DLPNO-CCSD(T)/CBS//B3LYP-D4 plus ωB97M-V/SMD solvation with no outer waters predicts that the aqueous equilibrium [PbF3]⁻ + F⁻ ⇌ [PbF4]²⁻ (remark: the same calculation in ωB97M-V/SMD missed its lab check; the method's mean absolute error on like measurements is 9.5 log units) has a log10 of the binding constant at 25 °C of 0.8. LC-ωPBE-D3(BJ)/SMD//B3LYP-D4 with no outer waters gives the aqueous equilibrium [Al(H3SiO4)(H2O)5]²⁺ + H3SiO4⁻ ⇌ [Al(H3SiO4)2(H2O)4]⁺ + H2O (ligand, in any protonation state: silicate) (remark: the same calculation in ωB97M-V/SMD missed its lab check; the method's mean absolute error on like measurements is 8.8 log units) a log10 of the binding constant at 25 °C of 17.3. PBE0-D3(BJ)/SMD//B3LYP-D4 with 12 explicit outer waters gives the aqueous equilibrium [Cu(H2O)6]²⁺ + HO2⁻ ⇌ [Cu(HO2)(H2O)4]⁺ + 2 H2O (ligand, in any protonation state: peroxide) (remark: the same calculation in ωB97M-V/SMD missed its lab check; the method's mean absolute error on like measurements is 2.2 log units) a log10 of the binding constant at 25 °C of 9.1. r2SCAN-D4/SMD//B3LYP-D4 with 12 explicit outer waters gives the aqueous equilibrium [Ru(H2O)6]³⁺ + C3H5NO2S²⁻ ⇌ [Ru(C3H5NO2S)(H2O)3]⁺ + 3 H2O (ligand, in any protonation state: L-cysteinate) (remark: the same calculation in ωB97M-V/SMD missed its lab check; the method's mean absolute error on like measurements is 1.9 log units) a log10 of the binding constant at 25 °C of 32.1.